Computed values

At the HISS level, Ge on Si's site with added H near the interface of amorphous SiO2 on amorphous InGaZnO4 (model 2) (2.5 Å into the amorphous SiO2 from interface 1) (remark: one site in one model; not checked against measurements) shows a binding energy of H relative to a free H atom (positive if bound), Fermi level at the VBM of amorphous InGaZnO4 of 5.61 eV, a binding energy Eb referenced to an isolated H atom, positive for a bound state, for the Fermi level at the middle of the amorphous InGaZnO4 band gap of 3.84 eV and a hydrogen binding energy (positive when bound, relative to the free atom) for EF at the bottom of the conduction band of amorphous InGaZnO4 of 2.06 eV. According to PBEsol ΔSCF on r2SCAN+rVV10 geometries, a C atom (in CF2; bonded to 2 F, and to 2 Si of the surface) of reacted CF3 (split into CF2 (on Si) and F (on Si)) on clean NiSi(010) (Pnma setting, b the shortest axis) (0.89 nm⁻² coverage) (remark: its lab check passed, but had no case like this; the thin slab distorts; the surface is metastable, as it has a lower form; other products may be lower) has an EB(C 1s) (EF = 0, calibrated to one experimental line) of 287.01 eV. At the scalar-relativistic r2SCAN level, a free pair of neutral technetium atoms (energetically lowest electronic state obtained) shows a highest occupied orbital eigenvalue εH at 0.7 Å of -4.02 eV, a highest occupied orbital eigenvalue εH at 0.8 Å of -4.29 eV, a highest occupied orbital eigenvalue εH at 0.9 Å of -4.15 eV, a highest occupied orbital eigenvalue εH at 1 Å of -4.17 eV, a highest occupied orbital eigenvalue εH at 1.1 Å of -3.63 eV and a highest occupied orbital eigenvalue εH at 1.2 Å of -3.47 eV. According to HSE06 on r2SCAN+rVV10 geometries, Y-doped, O-deficient tetragonal HfO2 (P42/nmc) with Y on 6.25% of cation sites and compensating vacancies on 1.56% of O sites (in-plane lattice fixed to the polar phase's (111) plane at -2% biaxial strain, most stable orientation of this phase, one Hf30Y2O63 special quasirandom structure) (remark: not checked against measurements; the tetragonal cell is distorted, and is tetragonal only on average) has a calculated bandgap (counting any defect levels) of 6.06 eV. At the LAK + Landauer transport level, Mo substituting for Si at the Σ11 (113)[1-10] symmetric tilt grain boundary in fluorite CoSi2 (1.07 solute atoms per nm²) (remark: the same calculation in r2SCAN missed its lab check on pure metals' clean boundaries; may not be converged) shows a RA_doped − RA_clean of 0.78 fΩ m², an area-normalized resistance of 2.84 fΩ m², a R̄ of 69.3 % and a specific Landauer conductance (per unit area) of 0.2438 ×10¹⁵ S/m². According to rev-vdW-DF2, *AlH(CH3)2I + *ScI2 → *Al(CH3)2I + *ScHI2 on the mixed Al/Sc-terminated Al3Sc(111) surface (remark: this method missed its lab check; the barrier may be too low, as DFT didn't follow the whole path; a lower minimum lies just before the saddle; the top lies below the separated reactants or products) has an activation barrier from reactants adsorbed at infinite separation of -0.14 eV. According to DFT-LDA, wurtzite ZnO with Be on 25% of the cation sites ((0001) film at +2% biaxial strain, one quasi-random Zn36Be12O48 cell, single domain) (remark: not checked against measurements) has a C11 of 239 GPa, a C12 of 122 GPa, a C13 of 114 GPa, a C33 of 233 GPa and a C44 of 55 GPa. At the HSE level, the Cl dopant at the O site of amorphous In-Ga-O with cation ratio In:Ga = 2:1 (O site, original bond lengths Ga–O 1.85 Å, In–O 2.17 Å, In–O 2.18 Å, Ga–O 2.23 Å) (remark: a learned potential made the glass; not checked against measurements; one site in one model) shows a reaction energy Er for occupying the vacant O site from ½Cl2 (charge state going from 0 to +1, electron chemical potential at the CBM, negative if downhill) of -1.77 eV and a reaction energy Er for occupying the vacant O site from ½Cl2 (charge state going from +2 to +1, electron chemical potential at the CBM, negative if downhill) of -1.09 eV. At the r2SCAN on r2SCAN+rVV10 geometries level, a surface Ti atom (bonded to 9 Si, and to N of the adsorbate; 2.1 Å below the adsorbate-free surface's top heavy atom) beside reacted NF3 (split into N (on Si and Ti), F (on Si) and 2 × F (on Ti)) on bare C54-TiSi2(001) (coverage 0.64 per nm²) (remark: the thin slab distorts; the surface is metastable, as it has a lower form; other products may be lower) shows a Bader charge on Ti in the ground state of 1.31 e and a Bader charge on Ti in the core-hole state, including the charge of the hole of 0.90 e. At the rev-vdW-DF2 level, the reaction cyclo[C(CH2CH2)CH(O)CHCHCHCH]* + O* → cyclo[C(CHCH2)CH(O)CHCHCHCH]* + OH* on Ru(10-15) (remark: not checked against measurements) shows a ΔE of reaction with adsorbates at infinite separation of -0.21 eV. According to HISS, a Hf vacancy (V_Hf) in HfO2 (space group Pca2_1) (net spin moment: 0 μB for charge -2, 1 μB for charge -3, metastable defect configuration for charge -2) (remark: a lower electronic state was found; one charge is never the lowest (negative U); the carrier changes its orbital on the way; one vibration describes it poorly; from an extrapolated curve; such barriers missed their lab check, and real ones can be far lower) has an Eb,n (classical, CC diagram, q = -2 before capture) of 0.02 eV. According to HSE, the O-As pair (O_i–As_Si) in diamond cubic Si (space group Fd-3m) (global-minimum configuration found for each charge state) has a relaxation volume (charge state +1, electron reservoir at the VBM) of 14.3 Å3, a defect relaxation volume in charge state +1 at EF = E_CBM of 11.4 Å3, a slope of defect formation energy vs. (001) biaxial tensile strain, charge state +1, Fermi level at VBM of -110 meV/%, a minimum ∂E_form/∂ε over orientations, uniaxial tension along [110] with lateral relaxation, charge state +1, Fermi level at Ev of -104 meV/% and a formation energy change per unit tensile strain under [110] uniaxial stress, highest value over orientations, q = +1, EF at the valence band maximum of 2 meV/%.